SrCaNb₂O₆ (P4/mmm, No. 123) by MACE-MPA-0 (machine-learned potential) → bulk modulus B 181 GPa
CoNiSn₂ (Pnnm, No. 58) by MACE-MPA-0 (machine-learned potential) → bulk modulus B 115 GPa